First-principles data

compound	system	functional	remark	defect concentration giving ΔκL/κL,0 = −10% at 300 K [cm^-3]	defect concentration giving ΔκL/κL,0 = −50% at 300 K [cm^-3]
wurtzite AlN	Cr substitutional on Al, charge state -1, 4 unpaired electrons, free-carrier scattering neglected, directionally averaged	r²SCAN + T-matrix and Boltzmann transport	this method missed its lab check on dopants that give free carriers; the defect's scattering is probably a little low; leaves out scattering by the defect's spin or reorientation	2.9e+18	5.5e+19